B₆K (Pm-3m) by r²SCAN => near-Fermi-level density of states (DOS, window half-width ≈ 0.2 eV) 0.204 states/eV per atom, Voigt–Reuss–Hill shear modulus 112.2 GPa, Hill-averaged Young's modulus 265.8 GPa, single-crystal elastic constant C11 357.6 GPa, single-crystal elastic constant C12 31.53 GPa, single-crystal elastic constant C44 87.04 GPa
LaInMgTeSe2 (Pm) by PET-OMAD-S (machine-learned potential) => min. optical phonon freq. at Γ (imag. as negative) 24.70 cm-1
Ni3RhPt2 (P3m1) by HISS => computed energy band gap 0.00 eV
Mn3Co4Ga (P4/mmm) by r²SCAN => net spin moment 1.61 μB/atom
GaNiS₈W₄ (F-43m) by r²SCAN => ν (Hill average) 0.358, polycrystalline longitudinal sound velocity 5.085 km/s, v_t (polycrystal) 2.392 km/s, Debye temperature Θ_D from the average sound velocity 310.2 K
Al₅CoNiTa (Pmm2) by SOGGA11 => near-Fermi-level density of states (DOS, window half-width ≈ 0.2 eV) 0.511 states/eV per atom
Ca2IrGaO6 (C2/m), +0.75% biaxial strain in the (010) plane by r²SCAN => cell volume per atom 11.5 Å³/atom
MnNiS₂ (P-4m2) by r2SCAN+rVV10 (remark: doubtful: a missing or small moment may come from starting with too little spin, or none) => ΔE_f -0.51 eV/atom
Ir₂Nb (C2/m) by GGA-PBEsol (remark: without LO-TO splitting) => highest-frequency Γ mode without LO–TO splitting 239 cm-1
Fe₂Ge₃La₂Si (P-1) by HISS => computed energy band gap 0.00 eV
Bi₄Cs₄HgRb₄Zn (C2/m), under an applied pressure of 1.5 GPa by WC => electron band mass 0.24 m_e
NiScTi (Pnma) by HSE => min. optical phonon freq. at Γ (imag. as negative) 110.1 cm-1